Calculated properties

formula, theory, interface energy [J/m²]
Hf on an InAlP2(001) substrate, r2SCAN, -1.32